Relaxed structures from a DFT study of these cases:
- a Ga dangling bond (backed by three N) with Si in place of the Ga near the interface of Si3N4 on the polar faces of Al0.25Ga0.75N
- a Ga dangling bond (backed by three N) near the interface of Si3N4 on the polar faces of Al0.25Ga0.75N

They can include metastable forms and reference structures, such as a clean host or a free molecule. Learned potentials proposed many of the starting structures, and made any amorphous part.

A periodic cell (Al20Ga54H20N146Si51, charge +2), relaxed in r2SCAN:
291
Lattice="11.4786 0 0 -0.4415 11.4701 0 -0.3003 -0.2072 23.7841" pbc="T T T"
H 7.257 10.32 0.017
N 10.196 1.203 0.474
N 0.039 6.632 0.539
N 9.173 4.409 0.679
N 6.989 1.983 0.797
N 3.83 2.715 0.842
N 0.747 3.524 0.841
N 6.087 5.028 0.768
N 2.124 8.898 0.837
N 10.561 9.681 0.812
N 4.303 11.082 0.783
N 8.3 7.37 0.912
N 5.24 8.042 0.905
N 1.637 0.42 0.983
N 3.098 5.804 0.961
N 7.463 10.423 1.001
Ga 8.745 2.501 1.226
Al 0.397 1.685 1.348
Ga 10.135 7.856 1.314
Al 9.246 10.969 1.294
Ga 6.537 0.278 1.413
Ga 3.366 0.896 1.435
Ga 5.686 3.195 1.387
Ga 2.572 4.095 1.449
Ga 10.948 4.877 1.391
Ga 7.834 5.572 1.436
Al 4.764 6.269 1.441
Ga 1.785 7.048 1.362
Al 0.835 10.182 1.403
Ga 6.985 8.631 1.528
Ga 3.9 9.327 1.482
N 8.787 2.517 3.248
N 9.224 10.936 3.221
N 0.349 1.758 3.276
N 10.961 4.847 3.308
N 10.097 7.839 3.282
N 0.854 10.069 3.325
N 6.528 0.204 3.374
N 3.49 0.953 3.412
N 5.658 3.323 3.36
N 2.572 4.054 3.409
N 7.823 5.546 3.364
N 4.823 6.328 3.369
N 1.73 7.11 3.368
N 6.946 8.611 3.443
N 3.895 9.317 3.419
Ga 1.665 0.44 3.871
Ga 10.084 1.239 3.925
Ga 7 2.016 3.907
Ga 9.199 4.288 3.938
Al 3.04 5.832 3.904
Ga 10.534 9.642 3.909
Ga 7.459 10.426 3.949
Ga 3.904 2.768 3.966
Ga 0.796 3.525 3.951
Al 6.088 5.061 3.963
Ga -0.039 6.61 3.978
Ga 8.329 7.34 3.962
Al 5.219 8.072 4
Al 2.132 8.848 3.98
Ga 4.354 11.127 4
N 2.997 5.841 5.845
N 1.681 0.453 5.91
N 10.087 1.222 5.885
N 6.987 1.959 5.893
N 0.769 3.547 5.915
N 9.248 4.3 5.898
N 6.103 5.043 5.855
N -0.036 6.558 5.938
N 8.33 7.357 5.907
N 5.192 8.124 5.886
N 2.16 8.845 5.888
N 10.525 9.646 5.868
N 7.422 10.449 5.91
N 3.893 2.751 5.957
N 4.37 11.122 6.005
Ga 3.454 0.952 6.365
Al 6.572 0.217 6.504
Ga 0.359 1.752 6.527
Ga 8.761 2.504 6.497
Ga 5.688 3.266 6.515
Ga 2.55 4.065 6.507
Al 10.973 4.806 6.511
Ga 7.872 5.559 6.488
Ga 4.772 6.316 6.508
Al 1.713 7.088 6.479
Ga 10.105 7.868 6.52
Ga 6.977 8.639 6.493
Al 3.886 9.337 6.499
Ga 0.815 10.114 6.516
Ga 9.207 10.91 6.529
N 6.56 0.22 8.416
N 8.75 2.505 8.446
N 10.989 4.789 8.413
N 7.822 5.553 8.432
N 1.722 7.094 8.376
N 6.939 8.626 8.446
N 3.914 9.302 8.398
N 0.389 1.712 8.503
N 5.639 3.29 8.484
N 2.599 4.015 8.48
N 4.824 6.309 8.478
N 10.098 7.904 8.469
N 0.827 10.161 8.493
N 9.211 10.911 8.491
N 3.423 0.99 8.875
Ga 9.196 4.316 9.024
Ga -0.046 6.6 9.021
Ga 8.31 7.356 9.011
Al 5.227 8.073 9.029
Ga 4.403 11.049 8.968
Al 1.598 0.417 9.072
Ga 10.062 1.235 9.101
Ga 6.989 2.007 9.086
Al 3.92 2.842 9.055
Ga 0.827 3.524 9.125
Al 6.111 5.039 9.053
Ga 3.015 5.826 9.088
Ga 2.14 8.845 9.109
Ga 7.441 10.396 9.086
Ga 10.54 9.673 9.187
Si 3.447 0.93 10.788
N 9.191 4.316 10.946
N -0.017 6.644 10.943
N 8.335 7.385 10.921
N 5.192 8.114 10.916
N 1.779 0.469 11.034
N 10.089 1.292 11.046
N 3.889 2.622 11.017
N 6.098 4.977 10.952
N 2.964 5.809 11.037
N 4.195 11.123 10.986
N 7.045 1.988 11.055
N 0.818 3.487 11.128
N 2.18 8.806 11.074
N 7.4 10.429 11.051
N 10.574 9.775 11.212
Ga 10.957 4.874 11.531
Ga 6.462 0.21 11.616
Al 0.372 1.706 11.644
Al 8.804 2.583 11.578
Ga 7.852 5.618 11.59
Ga 4.773 6.279 11.567
Ga 10.098 7.902 11.606
Ga 6.978 8.599 11.568
Al 3.907 9.276 11.634
Ga 5.678 3.203 11.664
Al 1.667 7.059 11.68
Ga 2.57 4.046 11.816
Ga 9.125 11.031 11.771
Ga 0.957 10.095 11.906
H 0.298 1.409 13.202
N 6.063 0.083 13.435
N 8.953 2.941 13.381
N 10.794 5.203 13.45
N 6.979 8.29 13.447
N 8.071 5.769 13.498
N 5.001 6.126 13.455
N 1.393 7.159 13.543
N 9.991 7.819 13.491
N 4.059 8.713 13.557
N 5.581 3.145 13.738
N 2.965 4.268 13.654
N 9.019 -0.009 13.792
N 1.585 9.844 13.808
H 6.558 3.413 13.927
H -0.017 4.534 13.876
Si 9.15 4.567 13.939
Si 8.394 7.419 14.012
H 4.251 9.637 13.979
Si -0.215 6.844 14.122
Si 5.491 7.632 14.052
Si 4.558 4.677 14.225
H 0.462 2.636 14.309
Si 2.383 8.342 14.325
H 9.314 10.958 14.352
Si 5.686 1.393 14.545
Si 6.953 11.183 14.483
Si 8.874 1.72 14.568
N 0.558 3.396 14.989
Si 2.178 3.902 15.127
Si 0.9 10.61 15.111
N 7.31 1.387 15.178
N 1.542 0.81 15.372
N 10.675 10.655 15.523
N 9.206 4.314 15.602
N 3.385 2.742 15.699
N 8.463 7.861 15.712
N 4.678 0.491 15.779
N 10.122 1.839 15.759
N 5.688 7.662 15.756
N 6.58 10.179 15.78
N 4.708 4.848 15.948
N -0.384 6.794 15.866
Si 10.627 3.462 16.03
N 2.808 8.046 16.003
Si -0.085 0.808 16.146
Si 3.031 1.187 16.155
H 9.035 5.1 16.217
N 1.951 5.261 16.236
Si 7.037 8.592 16.302
N 1.283 10.017 16.74
Si 9.803 7.584 16.753
Si 4.371 7.933 16.753
Si 5.273 10.867 16.795
Si 4.543 3.358 16.851
H 6.465 2.116 16.974
Si 0.501 5.756 17.008
Si 3.437 5.405 17.059
Si -0.369 10.195 17.149
N 4.238 9.583 17.379
N 11.084 4.212 17.468
Si 2.505 9.168 17.461
N 5.703 2.389 17.597
H 6.812 6.046 17.692
N 2.592 1.361 17.793
N 10.294 8.917 17.791
N -0.138 0.313 17.86
N 9.4 6.43 17.939
N 6.849 0.128 18.036
N 4.051 6.71 17.956
N 7.079 8.776 18.009
N 3.484 4.011 18.051
H 2.039 0.622 18.201
N 0.608 6.752 18.44
H 8.735 2.143 18.533
Si 7.928 5.991 18.651
Si 7.371 10.367 18.743
Si 2.671 2.739 18.802
Si 10.064 3.888 18.911
Si 5.91 1.282 19.026
N 9.651 2.207 18.971
N 8.356 4.427 19.199
Si 10.569 6.513 19.226
N 2.106 8.854 19.191
Si 10.364 0.686 19.277
N 8.979 10.675 19.358
Si 10.109 9.298 19.498
Si 6.501 8.128 19.577
Si 4.274 6.282 19.684
N 4.978 -0.064 19.817
N 1.301 3.03 19.832
Si 1.605 7.271 19.797
N 10.934 4.98 19.933
N 3.822 2.302 19.976
N 5.423 4.905 20.023
N 2.564 5.863 20.131
N 7.499 6.864 20.101
N 4.893 7.928 20.128
N 6.404 2.478 20.244
N 9.9 7.772 20.17
N 6.64 9.757 20.179
Si 7.112 4.048 20.298
N 2.141 0.323 20.366
Si 1.715 10.067 20.439
Si 1.128 4.658 20.474
N -0.029 9.891 20.452
Si 4.896 3.373 20.62
Si 3.773 0.743 20.656
Si 4.781 9.735 20.664
Si 1.125 1.597 20.913
N 10.986 0.938 20.998
H -0.392 10.702 20.971
Si 8.695 7.377 21.323
N 0.705 7.373 21.417
H 0.162 8.236 21.375
N 3.135 9.879 21.536
Si 7.262 10.095 21.776
N 8.366 0.286 22.012
N 7.345 4.329 22.038
N 0.777 4.831 22.188
N 9.547 6.032 22.217
N 8.21 8.749 22.182
H 7.555 0.841 22.312
N 4.069 0.944 22.337
N 4.503 3.651 22.275
N 5.53 10.148 22.27
Si 9.804 1.261 22.364
N 1.663 2.293 22.405
N 10.105 3.039 22.379
H 5.466 6.15 22.4
Si -0.163 6.244 22.496
Si 8.956 4.41 22.685
Si 5.761 4.758 22.794
Si 4.047 10.829 22.811
Si 3.419 2.415 22.9
Si 0.366 3.353 22.897
H 1.899 8.671 23.598
H 10.208 9.448 23.571
H 7.942 7.322 23.684
H 4.969 7.894 23.668

A periodic cell (Al20Ga54H20N146Si51), relaxed in r2SCAN:
291
Lattice="11.4786 0 0 -0.4415 11.4701 0 -0.3003 -0.2072 23.7841" pbc="T T T"
H 7.255 10.306 0.004
N 10.2 1.195 0.451
N 0.043 6.631 0.525
N 9.172 4.409 0.667
N 6.988 1.981 0.759
N 3.829 2.713 0.831
N 0.746 3.521 0.827
N 6.089 5.026 0.76
N 2.124 8.893 0.814
N 10.56 9.677 0.795
N 4.302 11.077 0.77
N 1.636 0.415 0.945
N 3.102 5.801 0.928
N 8.301 7.368 0.903
N 5.242 8.036 0.89
N 7.465 10.418 0.985
Ga 8.739 2.497 1.229
Al 0.398 1.679 1.336
Ga 10.138 7.854 1.316
Al 9.248 10.964 1.288
Ga 6.541 0.279 1.406
Ga 3.361 0.892 1.43
Ga 5.689 3.187 1.385
Ga 2.573 4.098 1.445
Ga 10.946 4.873 1.39
Ga 7.835 5.571 1.437
Al 4.761 6.265 1.439
Ga 1.79 7.044 1.358
Al 0.836 10.178 1.387
Ga 6.984 8.628 1.527
Ga 3.898 9.32 1.471
N 8.784 2.516 3.236
N 9.225 10.934 3.206
N 0.348 1.757 3.251
N 5.659 3.319 3.345
N 10.959 4.844 3.3
N 10.098 7.836 3.275
N 0.857 10.06 3.299
N 6.531 0.205 3.354
N 3.49 0.948 3.388
N 2.571 4.054 3.396
N 7.819 5.544 3.358
N 4.82 6.323 3.361
N 1.733 7.103 3.355
N 6.942 8.609 3.435
N 3.893 9.307 3.399
Ga 1.664 0.434 3.871
Ga 10.087 1.238 3.919
Ga 6.999 2.013 3.915
Ga 0.794 3.518 3.949
Ga 9.197 4.284 3.941
Al 3.039 5.826 3.913
Ga 10.538 9.642 3.908
Ga 7.459 10.427 3.949
Ga 3.902 2.76 3.964
Al 6.086 5.054 3.963
Ga -0.038 6.605 3.976
Ga 8.328 7.339 3.963
Al 5.216 8.07 3.998
Al 2.133 8.844 3.971
Ga 4.355 11.122 3.993
N 2.996 5.838 5.844
N 1.675 0.449 5.877
N 10.088 1.222 5.876
N 6.984 1.956 5.892
N 3.893 2.749 5.938
N 0.768 3.545 5.91
N 9.248 4.299 5.896
N 6.103 5.038 5.854
N -0.032 6.553 5.931
N 8.326 7.354 5.902
N 5.19 8.119 5.881
N 2.163 8.838 5.877
N 10.529 9.641 5.864
N 7.424 10.448 5.906
N 4.382 11.106 5.973
Ga 3.454 0.94 6.403
Al 6.565 0.213 6.502
Ga 0.366 1.744 6.525
Ga 8.761 2.499 6.499
Ga 5.679 3.258 6.521
Ga 2.553 4.053 6.51
Al 10.975 4.803 6.512
Ga 7.871 5.556 6.492
Ga 4.772 6.313 6.511
Al 1.714 7.086 6.479
Ga 10.104 7.863 6.515
Ga 6.975 8.639 6.494
Al 3.886 9.34 6.497
Ga 0.822 10.121 6.516
Ga 9.21 10.911 6.529
N 6.551 0.223 8.415
N 10.989 4.788 8.415
N 7.819 5.551 8.437
N 1.721 7.095 8.376
N 6.937 8.626 8.448
N 3.914 9.306 8.4
N 0.39 1.71 8.505
N 8.747 2.506 8.45
N 5.63 3.293 8.495
N 2.601 4.016 8.487
N 4.823 6.313 8.482
N 10.095 7.896 8.461
N 0.834 10.168 8.495
N 9.208 10.911 8.49
N 3.42 1.001 8.954
Ga 9.195 4.313 9.027
Ga -0.047 6.601 9.021
Ga 8.309 7.357 9.012
Al 5.226 8.078 9.034
Ga 4.391 11.06 8.983
Al 1.602 0.423 9.091
Ga 10.064 1.234 9.106
Ga 6.984 2.006 9.089
Al 3.915 2.843 9.082
Ga 0.828 3.519 9.128
Al 6.109 5.042 9.056
Ga 3.015 5.827 9.091
Ga 2.139 8.849 9.112
Ga 7.436 10.402 9.089
Ga 10.542 9.668 9.182
Si 3.441 0.939 10.83
N -0.014 6.641 10.948
N 8.335 7.384 10.927
N 5.195 8.116 10.925
N 9.191 4.315 10.956
N 6.102 4.989 10.955
N 2.963 5.814 11.046
N 4.191 11.12 11.017
N 1.768 0.475 11.067
N 10.089 1.296 11.056
N 7.044 1.989 11.066
N 3.89 2.639 11.054
N 0.821 3.49 11.137
N 2.184 8.804 11.084
N 7.396 10.435 11.06
N 10.579 9.768 11.209
Ga 10.961 4.872 11.526
Ga 6.456 0.21 11.623
Al 8.803 2.58 11.584
Ga 7.852 5.62 11.588
Ga 4.774 6.283 11.563
Ga 10.1 7.909 11.598
Ga 6.982 8.607 11.568
Al 3.908 9.278 11.637
Al 0.368 1.712 11.657
Ga 5.682 3.215 11.67
Al 1.668 7.063 11.681
Ga 2.576 4.047 11.818
Ga 9.135 11.021 11.769
Ga 0.95 10.1 11.91
H 0.286 1.489 13.228
N 8.947 2.941 13.395
N 6.062 0.1 13.452
N 10.793 5.203 13.456
N 8.07 5.771 13.507
N 4.999 6.131 13.46
N 9.993 7.816 13.494
N 6.981 8.29 13.456
N 1.397 7.155 13.553
N 4.063 8.71 13.572
N 2.963 4.278 13.667
N 9.004 0.013 13.831
N 5.585 3.166 13.755
N 1.603 9.835 13.836
H 6.561 3.434 13.945
H -0.015 4.536 13.873
Si 9.149 4.568 13.94
Si 8.397 7.42 14.009
H 4.25 9.639 13.985
Si -0.214 6.844 14.119
Si 5.494 7.633 14.053
Si 4.56 4.682 14.225
H 0.458 2.65 14.299
Si 2.388 8.338 14.334
H 9.301 10.968 14.367
Si 6.944 11.201 14.502
Si 5.676 1.41 14.556
Si 8.864 1.724 14.585
N 0.561 3.395 15
Si 2.179 3.903 15.131
Si 0.909 10.604 15.122
N 7.297 1.403 15.207
N 1.544 0.807 15.379
N 10.682 10.653 15.535
N 9.209 4.318 15.607
N 3.383 2.739 15.707
N 8.467 7.868 15.715
N 4.67 0.482 15.801
N 10.12 1.842 15.775
N 5.691 7.659 15.763
N 6.57 10.181 15.789
N -0.382 6.798 15.87
Si 10.63 3.464 16.031
N 4.707 4.851 15.953
N 2.81 8.039 16.019
Si -0.084 0.81 16.145
Si 3.031 1.184 16.162
H 9.048 5.11 16.216
N 1.951 5.26 16.247
Si 7.037 8.596 16.299
Si 4.545 3.358 16.848
Si 9.806 7.59 16.752
Si 4.375 7.929 16.76
N 1.29 10.023 16.761
Si 5.265 10.863 16.801
H 6.457 2.107 16.964
Si 0.5 5.759 17.008
Si 3.439 5.404 17.062
Si -0.363 10.2 17.158
N 4.243 9.574 17.396
N 11.082 4.216 17.47
Si 2.509 9.161 17.466
N 5.706 2.39 17.598
H 6.815 6.047 17.687
N 2.587 1.362 17.798
N 10.3 8.919 17.795
N -0.137 0.317 17.865
N 9.401 6.435 17.94
N 6.852 0.128 18.039
N 4.057 6.705 17.962
N 7.084 8.775 18.009
N 3.488 4.01 18.053
H 2.028 0.626 18.203
N 0.609 6.752 18.442
H 8.746 2.142 18.5
Si 7.929 5.993 18.647
Si 7.374 10.366 18.741
Si 2.67 2.741 18.8
Si 10.063 3.89 18.907
Si 5.914 1.283 19.022
N 9.646 2.209 18.968
N 8.355 4.428 19.193
Si 10.57 6.515 19.226
N 2.108 8.848 19.196
Si 10.364 0.689 19.276
N 8.98 10.676 19.358
Si 10.11 9.3 19.5
Si 6.503 8.129 19.575
Si 4.276 6.279 19.685
N 4.976 -0.06 19.809
N 1.296 3.031 19.823
Si 1.606 7.268 19.8
N 10.931 4.981 19.93
N 3.816 2.305 19.977
N 5.425 4.904 20.016
N 2.566 5.86 20.131
N 7.499 6.864 20.098
N 4.896 7.926 20.13
N 6.403 2.479 20.24
N 9.9 7.773 20.169
N 6.639 9.758 20.174
Si 7.111 4.049 20.295
N 2.14 0.321 20.361
Si 1.716 10.066 20.439
Si 1.124 4.656 20.471
N -0.029 9.891 20.455
Si 4.896 3.373 20.616
Si 3.772 0.744 20.651
Si 4.781 9.739 20.66
Si 1.124 1.597 20.906
N 10.987 0.938 20.988
H -0.388 10.707 20.968
Si 8.696 7.376 21.322
N 0.706 7.369 21.411
H 0.166 8.234 21.372
N 3.137 9.88 21.529
Si 7.261 10.101 21.771
N 8.363 0.289 22
N 7.346 4.33 22.029
N 0.774 4.83 22.18
N 9.546 6.031 22.207
N 8.208 8.752 22.168
H 7.56 0.836 22.336
N 4.069 0.945 22.328
N 4.503 3.651 22.267
N 5.529 10.152 22.259
Si 9.807 1.256 22.369
N 1.665 2.297 22.391
N 10.105 3.039 22.364
H 5.467 6.143 22.386
Si -0.163 6.244 22.498
Si 8.956 4.407 22.681
Si 5.762 4.755 22.794
Si 4.047 10.83 22.809
Si 3.418 2.415 22.896
Si 0.364 3.351 22.89
H 1.899 8.66 23.576
H 10.205 9.443 23.554
H 7.94 7.315 23.676
H 4.973 7.881 23.653

A periodic cell (Al20Ga54H20N146Si51), relaxed in r2SCAN:
291
Lattice="11.4786 0 0 -0.4415 11.4701 0 -0.3003 -0.2072 23.7841" pbc="T T T"
H 7.3 10.32 0.018
N 10.2 1.201 0.477
N 0.045 6.632 0.539
N 9.175 4.408 0.679
N 6.995 1.983 0.782
N 3.834 2.717 0.83
N 0.752 3.524 0.836
N 6.092 5.028 0.762
N 2.13 8.9 0.838
N 10.568 9.683 0.82
N 4.307 11.081 0.775
N 1.64 0.42 0.948
N 3.105 5.809 0.945
N 8.308 7.373 0.919
N 5.249 8.045 0.908
N 7.476 10.425 1.007
Ga 8.747 2.499 1.241
Ga 10.145 7.859 1.329
Al 9.257 10.972 1.316
Ga 6.541 0.279 1.417
Ga 3.365 0.897 1.434
Al 0.408 1.682 1.353
Ga 5.691 3.191 1.392
Ga 10.954 4.875 1.397
Ga 7.838 5.574 1.441
Al 4.769 6.271 1.446
Ga 1.794 7.052 1.371
Al 0.845 10.19 1.411
Ga 2.581 4.1 1.452
Ga 6.992 8.636 1.541
Ga 3.906 9.332 1.492
N 9.238 10.943 3.235
N 0.365 1.761 3.27
N 8.798 2.52 3.253
N 10.972 4.851 3.312
N 10.111 7.848 3.292
N 0.87 10.08 3.322
N 6.537 0.211 3.368
N 3.499 0.961 3.382
N 5.67 3.327 3.353
N 2.582 4.063 3.402
N 7.832 5.552 3.367
N 4.832 6.334 3.371
N 1.743 7.118 3.372
N 3.904 9.325 3.418
N 6.956 8.619 3.45
Ga 1.69 0.45 3.914
Ga 10.107 1.249 3.944
Ga 7.005 2.019 3.928
Al 3.049 5.835 3.924
Ga 10.558 9.654 3.932
Ga 3.911 2.762 3.982
Ga 0.813 3.523 3.967
Ga 9.21 4.292 3.95
Al 6.095 5.062 3.973
Ga -0.024 6.614 3.991
Ga 8.341 7.348 3.974
Al 5.224 8.084 4.012
Al 2.145 8.862 3.997
Ga 7.465 10.44 3.967
Ga 4.354 11.148 4.028
N 1.703 0.467 5.888
N 10.112 1.237 5.899
N 6.999 1.967 5.903
N 3.908 2.762 5.924
N 0.788 3.55 5.926
N 9.264 4.308 5.902
N 6.117 5.051 5.861
N 3.009 5.852 5.853
N -0.019 6.567 5.945
N 8.349 7.368 5.912
N 5.201 8.139 5.893
N 2.175 8.863 5.903
N 10.553 9.66 5.886
N 7.435 10.464 5.922
N 4.383 11.137 5.98
Al 6.56 0.222 6.53
Ga 3.465 0.973 6.542
Ga 8.774 2.507 6.514
Ga 5.68 3.267 6.535
Ga 2.583 4.058 6.527
Al 10.995 4.81 6.524
Ga 7.885 5.566 6.498
Ga 4.785 6.331 6.52
Al 1.733 7.105 6.496
Ga 10.126 7.883 6.535
Ga 6.988 8.651 6.502
Al 3.905 9.377 6.526
Ga 9.226 10.924 6.543
Ga 0.402 1.743 6.566
Ga 0.846 10.158 6.56
N 6.548 0.226 8.438
N 11.008 4.801 8.421
N 7.839 5.564 8.434
N 1.742 7.109 8.388
N 6.958 8.635 8.446
N 3.936 9.351 8.42
N 3.44 1.015 8.494
N 0.446 1.704 8.547
N 8.776 2.51 8.458
N 5.64 3.291 8.5
N 2.631 4.01 8.495
N 4.84 6.333 8.48
N 10.123 7.926 8.479
N 0.871 10.214 8.545
N 9.231 10.925 8.494
Ga 9.213 4.323 9.03
Ga -0.025 6.615 9.032
Ga 8.329 7.373 9.018
Al 5.234 8.111 9.035
Ga 10.109 1.243 9.116
Ga 6.998 2.008 9.096
Al 3.911 2.746 9.1
Ga 0.855 3.528 9.138
Al 6.116 5.045 9.05
Ga 3.036 5.822 9.092
Ga 2.172 8.869 9.127
Ga 7.447 10.416 9.076
Ga 4.313 11.162 9.053
Al 1.768 0.475 9.185
Ga 10.58 9.711 9.2
N 9.205 4.325 10.95
N 6.123 5.01 10.939
N 8.356 7.398 10.926
N 5.211 8.133 10.923
N 3.899 2.644 11.024
N 2.978 5.83 11.038
N -0.003 6.656 10.953
N 7.445 10.423 11.029
N 4.195 11.163 11.013
N 10.112 1.304 11.059
N 7.06 1.988 11.067
N 0.829 3.506 11.137
N 2.202 8.819 11.094
N 1.867 0.521 11.154
N 10.595 9.791 11.222
Ga 10.974 4.882 11.534
Ga 6.48 0.175 11.575
Al 8.812 2.587 11.579
Ga 7.865 5.63 11.581
Ga 4.789 6.297 11.558
Ga 10.117 7.924 11.61
Ga 6.994 8.614 11.572
Al 3.936 9.316 11.64
Al 0.401 1.719 11.67
Ga 5.684 3.235 11.651
Al 1.685 7.074 11.685
Si 3.566 0.995 11.809
Ga 2.606 4.046 11.794
Ga 9.141 11.043 11.774
Ga 0.987 10.139 11.901
H 0.247 1.478 13.232
N 8.944 2.951 13.38
N 5.631 11.316 13.37
N 10.789 5.207 13.456
N 8.072 5.779 13.492
N 4.987 6.131 13.45
N 9.991 7.826 13.498
N 6.975 8.284 13.451
N 1.391 7.154 13.55
N 4.045 8.706 13.57
N 5.55 3.188 13.671
N 2.933 4.285 13.653
N 9.004 -0.008 13.792
N 1.56 9.83 13.829
H -0.027 4.536 13.88
Si 9.138 4.569 13.933
H 6.516 3.371 13.962
Si 8.391 7.42 14.007
Si 5.48 7.631 14.046
H 4.251 9.637 13.97
Si -0.217 6.845 14.119
Si 4.547 4.663 14.192
Si 5.406 1.231 14.264
H 0.42 2.637 14.294
Si 2.376 8.344 14.326
H 9.3 10.972 14.349
Si 8.771 1.719 14.547
Si 6.924 11.169 14.463
N 7.16 1.368 15.024
N 0.525 3.378 14.999
Si 2.153 3.885 15.112
Si 0.866 10.602 15.116
N 1.475 0.805 15.375
N 10.639 10.631 15.539
N 9.18 4.325 15.6
N 4.586 0.396 15.717
N 3.343 2.716 15.685
N 8.456 7.856 15.714
N 10.039 1.828 15.763
N 5.677 7.651 15.757
N 6.574 10.173 15.785
N 4.694 4.818 15.927
N -0.392 6.789 15.87
Si 10.585 3.445 16.022
N 2.791 8.041 16.012
Si -0.153 0.799 16.13
Si 2.986 1.157 16.126
H 9.028 5.12 16.206
N 1.937 5.239 16.243
Si 7.024 8.587 16.294
Si 4.52 3.318 16.806
Si 9.796 7.583 16.751
Si 4.358 7.92 16.752
N 1.267 10.022 16.754
Si 5.239 10.855 16.752
H 6.364 2.001 16.859
Si 3.437 5.376 17.044
Si 0.487 5.739 17.002
Si -0.384 10.196 17.159
N 4.232 9.564 17.393
N 5.668 2.321 17.54
N 11.053 4.197 17.462
Si 2.495 9.163 17.451
H 6.799 6.043 17.691
N 2.581 1.336 17.783
N 10.289 8.91 17.801
N -0.173 0.315 17.86
N 9.388 6.43 17.941
N 4.045 6.685 17.946
N 6.84 0.109 18.016
N 3.489 3.982 18.037
N 7.076 8.758 18.008
H 2.018 0.604 18.188
N 0.596 6.735 18.44
H 8.728 2.133 18.507
Si 7.917 5.989 18.646
Si 7.357 10.353 18.729
Si 2.658 2.719 18.782
Si 10.048 3.878 18.905
Si 5.906 1.266 18.987
N 9.622 2.199 18.988
N 8.343 4.424 19.191
Si 10.557 6.504 19.224
N 2.094 8.842 19.189
Si 10.342 0.678 19.28
N 8.962 10.663 19.367
Si 10.098 9.29 19.502
Si 6.491 8.119 19.571
Si 4.264 6.271 19.669
N 4.968 -0.066 19.806
N 1.281 3.019 19.814
Si 1.596 7.259 19.79
N 10.917 4.969 19.931
N 3.787 2.302 19.984
N 5.415 4.9 20.014
N 2.555 5.849 20.124
N 7.489 6.857 20.103
N 4.882 7.917 20.121
N 6.383 2.474 20.205
N 9.893 7.762 20.175
N 6.627 9.75 20.171
Si 7.1 4.038 20.286
N 2.131 0.312 20.365
Si 1.707 10.057 20.436
Si 1.114 4.645 20.462
N -0.04 9.883 20.456
Si 3.764 0.739 20.647
Si 4.881 3.367 20.6
Si 4.772 9.734 20.653
Si 1.118 1.592 20.904
N 10.977 0.931 20.998
H -0.398 10.699 20.97
Si 8.686 7.368 21.323
N 0.701 7.364 21.414
H 0.159 8.228 21.372
N 3.13 9.872 21.531
Si 7.252 10.09 21.768
N 8.361 0.279 22.02
N 7.344 4.31 22.028
N 0.768 4.825 22.18
N 9.541 6.026 22.219
N 8.198 8.743 22.176
N 4.065 0.938 22.328
N 4.506 3.643 22.262
N 5.523 10.143 22.26
H 7.558 0.822 22.361
Si 9.802 1.253 22.372
N 1.661 2.293 22.392
N 10.103 3.032 22.38
H 5.472 6.138 22.388
Si -0.166 6.239 22.498
Si 8.953 4.4 22.685
Si 5.763 4.747 22.789
Si 4.044 10.825 22.807
Si 3.419 2.411 22.891
Si 0.366 3.347 22.895
H 1.905 8.674 23.6
H 10.215 9.455 23.579
H 7.952 7.327 23.692
H 4.98 7.899 23.671
